crystal; space group; case; method; remark; result; measured
Si2C3; R3m; at 6 GPa; rev-vdW-DF2; -; volume 9.4 Å³ per atom; -
cubic AlP; -; -; DFT-PBE; -; formation energy -0.64 eV per atom; formation enthalpy -39.3 kcal/mol (298 K)
antifluorite Na2S; -; +0.5% biaxial strain in the (001) plane; DFT-PBE; -; static dielectric constant 7.0; unstrained Na2S (Fm-3m): static permittivity 5
Mg6SeTe5; P-3m1; -; PET-MAD-S 1.6 (machine-learned potential); without LO-TO splitting; highest zone-center phonon 289 cm⁻¹; -
CsCl-type MoTa; -; -; PET-MAD-S 1.6 (machine-learned potential); -; formation energy -0.21 eV per atom; -
Sr2Mn17C3; R-3m; -; DFT-PBE; -; "lattice constant a 8.729 Å; lattice constant c 12.50 Å"; -
TaNbP2; R-3m; -; PET-OMAD-S (machine-learned potential); without LO-TO splitting; highest zone-center phonon 383 cm⁻¹; -
MgCaNCl; I-4m2; -; WC; -; electron effective mass 0.23 electron masses; -